{"formula": "LaAuS2", "sg": "C2/m, monoclinic", "case": "(010)-oriented surface, film thickness 6.9 Å", "xc": "HSE03", "calculated band gap Eg [eV]": 2.09}
{"formula": "NaBa2RuO6", "case": "(110)-oriented film, thickness ~12 Å, C replacing the outermost O atoms", "xc": "DFT-HSE06", "calculated band gap Eg [eV]": 1.24}
{"formula": "Rh2ZnIn5", "sg": "P4_2/m, tetragonal", "case": "(001)-oriented surface, film thickness 3.6 Å", "xc": "DFT-HSE06", "calculated band gap Eg [eV]": 0.00}
{"formula": "Y3Pt2AgIn3", "sg": "P-62m, hexagonal", "case": "(10-10)-oriented surface, film thickness 6.7 Å", "xc": "DFT-r2SCAN", "calculated band gap Eg [eV]": 0.00}
{"formula": "BaSn2O3", "sg": "C2/c, monoclinic", "case": "(110)-oriented surface, film thickness 5.0 Å", "xc": "HISS+SOC", "calculated band gap Eg [eV]": 2.78}
{"formula": "Pt4Pd3", "sg": "Immm, orthorhombic", "case": "(010)-oriented surface, film thickness 3.9 Å", "xc": "DFT-HSE06", "calculated band gap Eg [eV]": 0.00}
{"formula": "NbW2Ge2Si4", "sg": "I4mm, tetragonal", "case": "(110)-oriented surface, film thickness 6.9 Å", "xc": "DFT-HSE06", "calculated band gap Eg [eV]": 0.00}
{"formula": "CoTe", "sg": "P4/nmm", "case": "sheet, 3 layers", "xc": "DFT-r2SCAN", "calculated band gap Eg [eV]": 0.00}